Simulation summary

Task: estimate the r2SCAN+rVV10 result for Y2Ni3Si5 (space group Ibam).
Answer: work of adhesion to MgO(001) by r2SCAN+rVV10 0.69 J/m²

Task: estimate the r2SCAN+rVV10 result for Pt(111) [Fm-3m] grown on Er(10-11) [P6_3/mmc], fit 4.
Answer: work of separation 5.33 J/m², shortest distance across 2.66 Å and contact potential 2.55 eV

Q: What does r2SCAN+rVV10 with HSE06 band edges give for F-43m ScPdSb(100) on P4mm BaTiO3(100)?
A: The valence offset (film less substrate) is 3.53 eV and the conduction offset (film less substrate) is 0.643 eV.

Q: What does r2SCAN+rVV10 give for the 2D heterostructure HfSe2/WSe2?
A: The binding energy is 15.5 meV/Å², the spacing is 3.54 Å and the interface dipole is 0.0463 eV.

Task: estimate the r2SCAN meta-GGA result for the a-Y0.5Zr0.5O1.5N0.17/4H-SiC interface (remark: a learned potential made the glass).
Answer: insulator density 5.09 g/cm³ and insulator's optical permittivity 4.34

Q: What does r2SCAN+rVV10 give for LaB6(111) [Pm-3m] grown on GaAsO4(0001) [P3_121]?
A: The shortest distance across is 1.54 Å and the interface dipole is -1.10 eV.

Q: What does r2SCAN+rVV10 give for the Cr(110)/1L-antimonene contact?
A: The unrelaxed work of separation is 1.80 J/m², the spacing is 2.39 Å, the work function of the contact is 4.95 eV and the change of vacuum level on adding the sheet is -0.611 eV.

Q: What does r2SCAN+rVV10 with HSE06 band edges give for Ba3V2O8(01-12) [R-3m] on top of LaN(100) [Fm-3m]?
A: The valence offset (film less substrate) is -4.13 eV and the conduction offset (film less substrate) is 0.565 eV.

Task: estimate the r2SCAN+rVV10 result for CoGa(110) [Pm-3m] grown on Er(10-11) [P6_3/mmc], fit 4.
Answer: work of separation 3.13 J/m², shortest distance across 2.53 Å and contact potential 1.65 eV

Q: What does r2SCAN+rVV10 with HSE06 band edges give for Sr(10-11) [P6_3/mmc] on SrAgP(10-10) [P6_3/mmc], fit 2 (remark: this method failed a lab check: a barrier's change between two metals on one substrate)?
A: The electron barrier is 0.734 eV and the hole barrier is 0.209 eV.

Q: What does r2SCAN+rVV10 give for TiSe2(0001) [P-3m1] grown on BaBiO3(111) [C2/m], fit 3?
A: The shortest distance across is 1.74 Å and the interface dipole is 0.552 eV.

Task: estimate the r2SCAN+rVV10 result for Pt(100) [Fm-3m] grown on PrOBr(001) [P4/nmm].
Answer: shortest distance across 2.62 Å and interface dipole 1.24 eV